[r2SCAN] TlAs₂O₆ (#162): density = 6.53 g/cm³, cohesive energy = 4.00 eV/atom
[PBE] CeTc4P2 (Cmmm): density = 8.85 g/cm³, energy above competing phases = -70 meV/atom, cohesive energy = 6.30 eV/atom, states at Fermi level = 0.76 per eV per atom
[r2SCAN] Na₂S (disodium sulfide) (#131): density = 1.86 g/cm³, energy above competing phases = 382 meV/atom, cohesive energy = 2.59 eV/atom [measured: Na2S (C1, Fm-3m): density 1.856 g/cm³; Na2S (Fm-3m): cohesive energy 2.94 eV per atom (heats of formation)]
[PBE] 4H-BaMnO3 (P63/mmc): density = 6.19 g/cm³, energy above competing phases = 30 meV/atom, cohesive energy = 5.32 eV/atom [measured: BaMnO3 (β, hexagonal, P63/mmc): density 6.11 g/cm³ (X-ray density)]
[r2SCAN] TiAu2Zn (Fm-3m): density = 12.99 g/cm³, energy above competing phases = 10 meV/atom, cohesive energy = 3.63 eV/atom, states at Fermi level = 0.51 per eV per atom
[r²SCAN+rVV10] ThHfTe₄ (#10): density = 7.23 g/cm³, energy above competing phases = 76 meV/atom, cohesive energy = 4.97 eV/atom
[r2SCAN] Y₃In (#221): density = 5.46 g/cm³, energy above competing phases = 30 meV/atom, cohesive energy = 4.03 eV/atom, states at Fermi level = 0.69 per eV per atom
[rev-vdW-DF2] orthorhombic germanium monoselenide: density = 5.46 g/cm³, energy above competing phases = 12 meV/atom [measured: density 5.6 g/cm³]